Computed values

Crystal  Symmetry  Functional  Remark  Theoretical band gap [eV]  lab value
Ti2Ge  #140  HSE12  -  0.0  -
Mn5Ga2Al  I4/mmm  HSE  not the ground state  0.0  -
Bi2SbS  R-3m  GGA-PBEsol  -  0.0  -
Gd2S3-type Y2O3  #62  r²SCAN  -  3.3  Y2O3 (Ia-3): band gap = 5.6 eV (approximate value)